MoP (P-6m2, no. 187), O bound to the Mo vacancy, O coordinated by 2 Mo and 4 P by r²SCAN (remark: not checked against measurements) -> Eb of interstitial O to the vacancy (no ZPE, Eb > 0 for attraction) 0.89 eV, interstitial O–vacancy binding energy including zero-point energy (positive = attractive) 0.92 eV
Ti₂CN (I4₁/amd, no. 141), O bound to the N vacancy, oxygen with 6 Ti in its first coordination shell by PBEsol on rescaled r²SCAN geometries (remark: not checked against measurements; the lowest interstitial has a host atom off its site, which may take a high barrier to reach; in the undisturbed crystal it would dissolve less, bind to vacancies much more strongly and perhaps move faster) -> Eb of interstitial O to the vacancy (no ZPE, Eb > 0 for attraction) 5.01 eV, O–vacancy binding energy (relative to interstitial O, positive for attraction, with r2SCAN ZPE correction) 5.01 eV